Calculated properties

PET-OMat-S (machine-learned potential) predicts that hexagonal BGeMo2 [#194] has a formation energy per atom of -0.25 eV/atom.

HSE predicts that tetragonal Mg2Pb2Sr [#139] has a K0 of 32 GPa.

r2SCAN+D3(BJ) predicts that tetragonal As7Ga2In5 [#119] has a calculated lowest direct bandgap of 0.262 eV.

TM predicts that orthorhombic Al2GaN4Sc [#65] has an electron effective mass of 0.52 mₑ.